TiSn3S4Se4 (Pm), +1.5% uniaxial strain along [010]
functional: r2SCAN+rVV10
length of lattice vector a: 6.425 Å
lattice parameter b: 3.737 Å
c-axis length: 12.13 Å
mass density: 4.837 g cm⁻³
mean NN distance: 2.577 Å
minimum distance from Ti to its nearest neighbors: 2.429 Å